Hf2ZrO (Cc) was studied in r2SCAN+rVV10, where its D_calc equals 11.16 g/cm³, its E_hull (compound itself excluded from the hull) equals 5 meV/atom, its E_coh equals 7.07 eV/atom and its N(EF) equals 0.27 per eV per atom.
Within the study of a defect in DD-RSH-CAM (with r2SCAN's lattice and size correction), Al replacing Ti (AlTi) in orthorhombic TiSc2O5 (Cmc21) is found to have a donor level below the CBM (DD-RSH-CAM) of 4.36 eV, a DD-RSH-CAM acceptor ionisation energy of the defect, measured from the valence band edge of 2.29 eV and a DD-RSH-CAM depth of the defect's deepest level from the nearer band edge of 2.29 eV.
cubic Zn3HgTe4 (P-43m) was studied in HSE06 with spin-orbit coupling, where its ΔEg (smallest vertical gap minus band gap, HSE06 with SOC) equals 0.00 eV and its HSE06 band gap reduction due to spin-orbit coupling equals 0.31 eV.
Within r2SCAN, monoclinic WLa4Si5O18 (Pm) is found to have a largest atom-resolved magnetic moment of 0.75 Bohr magnetons and a μ_0M_s of 0.06 T.
Within r2SCAN, monoclinic Nb4CuSr23O32 (Cm) is found to have a compression modulus of 89 GPa.
Within HSE06, as a correction to r2SCAN+rVV10, the (001) surface plane of tetragonal NdRbTe4 (P4/nbm) (remark: 4f levels left out) is found to have an ionisation energy calculated with HSE06 of 1.66 eV and a HSE06 electron affinity of the most stable surface of 0.91 eV.
Pb4Sn11TaTe16 (Cm) was studied in r2SCAN+rVV10, where its volume equals 32 A^3/atom.
The (01-18) surface plane of rhombohedral In3Li8 (R-3m) was studied in r2SCAN, where its specific surface energy equals 0.7 J m-2.